Calculated properties

4H-silicon carbide, pair made of aluminum substituting for silicon and beryllium substituting for silicon, most stable geometry for each charge state by hybrid DFT (HSE06) (remark: the spin is unsure; not checked against measurements) → change in formation energy at a hydrostatic volume change of -1.5% (charge -1, Fermi level at the valence band top) 68 meV, change in formation energy at a hydrostatic volume change of +1.5% (charge -1, Fermi level at the valence band top) -75 meV, change in formation energy at -2% biaxial strain in the (001) plane (charge -1, Fermi level at the valence band top) -95 meV, change in formation energy at +2% biaxial strain in the (001) plane (charge -1, Fermi level at the valence band top) -220 meV, change in formation energy at -1% strain under uniaxial stress along [100] in the most favourable orientation (charge -1, Fermi level at the valence band top) -100 meV, change in formation energy at +1% strain under uniaxial stress along [100] in the most favourable orientation (charge -1, Fermi level at the valence band top) -78 meV
cubic nickel(501) surface in Fm-3m, vicinal to (100), no surface reconstruction by LDA on rescaled PBEsol geometries (remark: not checked against measurements) → work function 5.1 eV; vs expt.: Ni (Fm-3m): work function = 4.91 eV
θ-aluminum oxide, pair made of silicon substituting for aluminum and silicon substituting for aluminum, charge -1, spin 1/2, on the Al site with 4 O at a mean 1.77 Å and the Al site with 6 O at a mean 1.93 Å, about Cs symmetry, nucleus: Si with 3 O at 1.67 to 1.70 Å and 1 Si at 2.23 Å, part of the defect and with the most spin by hybrid DFT (HSE06) (remark: this charge is never the stable one; the isotropic part lacks core polarization) → isotropic ²⁹Si hyperfine coupling a -83.9 MHz, axial ²⁹Si hyperfine coupling b (A∥ = a + 2b) -18.3 MHz
MgO in Fm-3m, Ga on Mg's site next to N on O's site, charge -1, spin 1/2, about C4v symmetry, nucleus: Mg with 1 N at 2.08 Å and 5 O at 2.12 to 2.13 Å, 3.98 Å from the atom with the most spin by DD-PBE0 on HSE06 geometries (remark: this charge is never the stable one; the isotropic part lacks core polarization) → isotropic ²⁵Mg hyperfine coupling a -7.52 MHz, axial ²⁵Mg hyperfine coupling b (A∥ = a + 2b) -0.34 MHz
interstitial H near the interface of Al2O3 on In-terminated InP(001), 6.1 Å into the InP from interface 2, the lower cation-terminated (001) face of InP against Al2O3, bonded to 1 P at charge +1, bonded to 1 In at charge -1 by hybrid DFT (HSE06) (remark: one site in one model; a metastable level; its depth differs with its charge; this method missed its lab check) → transition level above valence band of InP (0/-1) 1.08 eV, transition level below conduction band of InP (0/-1) 0.24 eV, transition level above valence band of amorphous Al2O3 (0/-1) 2.33 eV, transition level below conduction band of amorphous Al2O3 (0/-1) 3.10 eV
a-InGaO (In:Ga = 1:5), In atom (bonded to 5 O; 3.52 Å from the defect) at interstitial H (charge -1; as H on metal; nearest metals Ga at 1.5 Å, Ga at 2.7 Å, Ga at 2.9 Å, In at 3.2 Å and Ga at 3.3 Å) by DFT (r2SCAN) (remark: such values missed their lab check, which had only other elements; a learned potential made the glass; usually not the lowest form at this charge; includes a lasting rearrangement of the glass) → quadrupole coupling C_Q of ¹¹⁵In -239 MHz, field-gradient asymmetry η 0.81
Ru(0001) with no preadsorbed species, band of the rock of CH3 bonded to C (2 modes per cell) at the reacting site before the step Et* → CH2=CH2* + H* (earlier: Et is adsorbed alone), cell area 1.0 nm² by r2SCAN+rVV10 (remark: such values missed their lab check in r2SCAN+rVV10) → harmonic wavenumber of the band's lowest mode 986 cm-1, harmonic wavenumber of the band's highest mode 996 cm-1
tetragonal Ti2CN in I4_1/amd, boron interstitial, P_B2H6 = P_H2 = 1 bar, solid solution only, compounds not considered by DFT (r2SCAN) (remark: not checked against measurements) → log10 of the solubility in B atoms per host atom (100 °C) -44.7, log10 of the solubility in B atoms per host atom (400 °C) -22.5, log10 of the solubility in B atoms per host atom (800 °C) -12.1
HfSiO4 in I41/amd, Si on Hf's site next to a vacancy of O, charge -1, spin 1/2, about C1 symmetry, nucleus: O with 2 Si at 1.66 to 1.74 Å and 1 Hf at 2.30 Å, 1.74 Å from the atom with the most spin by r2SCAN on HSE06 geometries (remark: in a test radical the isotropic part was over 25% off the all-electron value) → isotropic ¹⁷O hyperfine coupling a -56.8 MHz, axial ¹⁷O hyperfine coupling b (A∥ = a + 2b) -6.91 MHz
tetragonal niobium phosphide in I4_1md, freestanding 0.66-nm-thick (112)-oriented thin film, 6 atomic planes, asymmetric terminations, Nb-terminated upper surface with an ordered array of 3.4 O adatoms per nm², 300 K, current parallel to [1-10] by PBEsol on rescaled r2SCAN geometries (remark: not checked against measurements; for the clean film: functionals differ widely on its moments) → ratio to the clean film's ballistic conductance (along the same crystal direction) 0.431
AlH3(N(CH3)3) adsorbed on Al/Ni-terminated NiAl(110) precovered with 3.0 Me-amd per nm², 1.64 nm² cell, Me-amd: N,N'-dimethylacetamidinate by rev-vdW-DF2 (remark: this method missed its lab check on clean surfaces; the clean surface's cell may differ in width; it binds differently on the clean surface) → change in adsorption energy from the clean surface (positive if weaker) 1.53 eV
gas-phase dissociative ionization e⁻ + SiF3(NHtBu) → SiF2(NHtBu) + F⁺ + 2 e⁻ by CCSD(T)//ωB97X-D3(BJ) (remark: not checked against measurements) → thermochemical threshold energy at 0 K 24.42 eV